At the r2SCAN meta-GGA level, Mg4IrAg2 (space group R-3m) shows a width of the photon-energy range with hyperbolic dispersion of 0.00 eV and an avg. Im ε_inter for λ from 800 to 2500 nm of 28.

At the r2SCAN meta-GGA level, K2PtS2 (space group Immm) shows a magnitude of the S quadrupole coupling constant of 17.6 MHz and a highest-frequency S NQR line of 9.33 MHz.

At the r²SCAN+rVV10 level, silicon(IV) selenide (space group P21/c) shows an average net Bader charge per Si atom of 2.21 e and an average net Bader charge per Se atom of -1.11 e.

According to r2SCAN meta-GGA, TiTa2Ir (space group P42/mmc) has a calculated density of 15.1 g/cm³.

At the r2SCAN meta-GGA level, Sc2ZrSn (space group P4/mmm) shows a resistivity–mean free path product along the worst axis of 16.9 ×10⁻¹⁶ Ω m² and a transport spin polarization of -17 %.

According to r2SCAN meta-GGA, ZrNb3B4 (space group Pmm2) has a formation enthalpy of -0.82 eV atom⁻¹.

According to r2SCAN meta-GGA, MgRuSn (space group Fdd2) has an electronic DOS at the Fermi energy of 0.015 per eV per atom.

At the r²SCAN shifted to the HSE06 gap + spin-orbit coupling level, CsPbBrCl2 (space group P4/mbm) shows a refractive index at 589 nm (E ⊥ c) of 2.08 and a RI at 589 nm (along c) of 2.43.